{"formula": "IrPdCuGa", "sg": "F-43m", "case": "-1% biaxial strain in the (001) plane", "xc": "DFT-PBEsol", "remark": "without LO-TO splitting", "highest zone-center phonon [cm⁻¹]": 222}
{"formula": "trigonal Cd1 F6 K1 Sc1", "sg": "P312, #149", "xc": "DFT-HSE06", "formation energy [eV per atom]": -3.29}
{"formula": "monoclinic Ga2 S1 Se1 Te1", "sg": "Cc, #9", "xc": "DFT (LDA)", "volume [Å³ per atom]": 25.8}
{"formula": "monoclinic Al2 S4 Te1", "sg": "C2/m, #12", "xc": "HSE06+D3", "remark": "without LO-TO splitting", "highest zone-center phonon [cm⁻¹]": 550}
{"formula": "tetragonal Pt2 Si1 Ti3", "sg": "P4/mmm, #123", "case": "in the Ti3Pt2Ga lattice", "xc": "r²SCAN+SOC", "calculated band gap [eV]": 0.00}
{"formula": "hexagonal zinc sulphide", "xc": "M05-2X", "calculated band gap [eV]": 5.80, "experiment": "band gap = 3.91 eV (2H, 2 K, gap at Gamma)"}
{"formula": "tetragonal Ga3 In2 N5", "sg": "I-4m2, #119", "xc": "PET-MAD-S 1.6+D3(BJ) (machine-learned potential)", "formation energy [eV per atom]": -0.45}
{"formula": "hexagonal H1 S1 Sc1", "sg": "P-6m2, #187", "xc": "DFT-HSE06", "calculated band gap [eV]": 1.71}